Simulation summary

PBEsol ΔSCF on r2SCAN+rVV10 geometries run on monoclinic HfO2 (-111) surface after fluorination (18.3 × 10¹⁴ F atoms/cm²), surface Hf atom (bonded to 4 F and 4 O; 2.3 Å below the adsorbate-free surface's top heavy atom) beside intact adsorbed H2O2, 0.76 nm⁻² coverage (remark: its lab check passed, but had no case like this; the surface is metastable, as it has a lower form; its calibration, in a metal, may not carry over; a bond of the surface opens; less sure for a transition metal in a compound) finished: Hf 4f7/2 core ionization energy (relative to the vacuum level of the surface with no adsorbate, calibrated using one experimental peak) = 24.35 eV
GGA-PBEsol run on β-Si3N4(0001) with 6.0 NH2 and 6.0 NH per nm², band of the Si-N stretch of NH bonded to Hf and Si (one mode per cell) at the reacting site after the step N-Hf(NH2)(NMe2)2* + NH3 → N-Hf(NH2)2(NMe2)* + HNMe2 (earlier: Hf(NMe2)4 binds at N-H and loses NMe2 as HNMe2, then NH3 replaces the grafted group's NMe2 with NH2, releasing HNMe2), 1.5 nm² cell (remark: another conformer than in r2SCAN+rVV10; the product may have lower forms) finished: avg. bond length (stretching bonds) = 1.710 Å
r2SCAN on r2SCAN+rVV10 geometries run on pristine aluminum (111) substrate, intact adsorbed Sn(NMe2)4, 0.91 nm⁻² coverage (remark: partly dissociated, with a bond stretched by over 18%; at best metastable, as a reacted form is lower) finished: work function Φ of the adsorbate/substrate system = 3.68 eV
ωB97M-V/SMD//B3LYP-D4 with 12 explicit outer waters run on aqueous-phase conversion of [Ti(H2O)6]³⁺ to [Ti(C2O4)(H2O)4]⁺ by uptake of C2O4²⁻ and loss of 2 H2O, ligand, in any protonation state: oxalate (remark: this method missed its lab check; the method's mean absolute error on like measurements is 2.5 log units) finished: log10 K_assoc at T = 25 °C = 9.6, standard-state reaction Gibbs free energy (25 °C) = -54.9 kJ mol⁻¹